Formula & Space group & System & Method & Remark & Result \\
\hline
Sc$_{3}$BiSe$_{4}$S$_{2}$ & P2$_{1}$/m & - & PET-OMat-S (machine-learned potential) & - & bulk elastic modulus 54 GPa \\
ZnGaSnSb$_{3}$ & Imm2 & neutral antisite Sb on the Sn sublattice (Sb$_{\mathrm{Sn}}$), 30-atom cell & r2SCAN+SOC & - & near-Fermi-level density of states (DOS, window half-width ≈ 0.4 eV) 0.123 states/eV per atom \\
La$_{2}$PbSnO$_{6}$ & R3 & substitutional Cl on the O site (Cl$_{\mathrm{O}}$) (3-fold site), 1 in 24 & SevenNet-l3i5+D3(BJ) (machine-learned potential) & - & substitutional energy 1.67 eV \\
Ga$_{7}$AlTe$_{3}$Se$_{5}$ & P3m1 & substitutional Cl on the Se site (Cl$_{\mathrm{Se}}$) (site 4 of 5), 6.67% Cl & HSE06+D3(BJ) & doubtful & M$_{tot}$ per cell 1 μB \\
In$_{2}$PbF$_{4}$ & - & neutral antisite Pb on the In sublattice (Pb$_{\mathrm{In}}$) in a sheet, 28-atom cell, from the pure elements & PBEsol & - & defect formation enthalpy ΔH$_{f}$ 1.44 eV \\
Ga2Se5 & C2/m & sheet, 2 layers & r2SCAN+D4 & - & calculated lowest direct bandgap 1.852 eV \\
PtCuO$_{2}$ & R$\bar{3}$m & - & r2SCAN & - & volume 11.0 Å3/atom \\
Au$_{8}$Ag$_{3}$Ga$_{2}$ & Cmmm & - & HSE06 & - & near-Fermi-level density of states (DOS, window half-width ≈ 0.4 eV) 0.260 states/eV per atom \\
NiSnSb & R$\bar{3}$m & - & r2SCAN+rVV10 & - & near-Fermi-level density of states (DOS, window half-width ≈ 0.2 eV) 0.482 states/eV per atom \\
CaMg$_{4}$Ag$_{2}$(001) surface & P4$_{2}$/mnm & 9.1 Å film & r2SCAN & - & work function φ 3.54 eV \\
Zr8C3N4 & C2/m & neutral N interstitial, 30-atom cell, from the pure elements & PET-OMat-S (machine-learned potential) & - & defect formation enthalpy ΔH$_{f}$ -3.47 eV \\
WMo$_{3}$C$_{4}$ & Pmn2$_{1}$ & neutral antisite Mo on the W sublattice (Mo$_{\mathrm{W}}$), 32-atom cell, from the pure elements & PET-OMat-S (machine-learned potential) & - & defect formation enthalpy ΔH$_{f}$ -0.06 eV \\